Task: estimate the SCAN result for Ga2AsSb [I-42d] (remark: doubtful: it includes the strain energy of another functional's geometry).
Answer: formation energy per atom -0.3 eV/atom

Task: estimate the PBEsol result for Ba2Y2Li3Ag [I4mm].
Answer: formation energy per atom 0.0 eV/atom